Calculated properties

Ca2 La1 P1 Te2 (P-3m1); DFT-HSE06; calculated lowest direct bandgap: 2.24 eV
cubic mercury(II) telluride (F-43m); r2SCAN+rVV10; ρ_calc: 7.84 g/cc; E_compound − E_competing phases: -161 meV/atom; crystal binding energy relative to isolated atoms: 1.78 eV atom⁻¹; DOS at E_F: 0.00 per eV per atom; vs measured: density = 8.079 g/cm³ (single crystal, 290 K), cohesive energy = 1.6 eV per atom (298 K)